First-principles data

When Li2GaO2F (#164) is calculated with r²SCAN, the formation energy is -2.56 eV/atom. We ran PET-OMat-S (machine-learned potential) on HfTiC (#31) (remark: without LO-TO splitting) and found that its highest zone-center phonon is 615 cm-1.